crystal, symmetry, case, functional, remark, a_iso(¹⁷O) [MHz], ¹⁷O anisotropic hfi parameter (A∥ − a)/2 [MHz]
α-Al2O3, R-3c, "C on O's site next to Zn on Al's site, charge +2, spin 1/2, about C1 symmetry, nucleus: O with 1 C at 1.42 Å and 3 Al at 1.90 to 2.16 Å, 1.42 Å from the atom with the most spin", r2SCAN on HSE06 geometries, in a test radical the isotropic part was over 25% off the all-electron value, -17.5, -13.2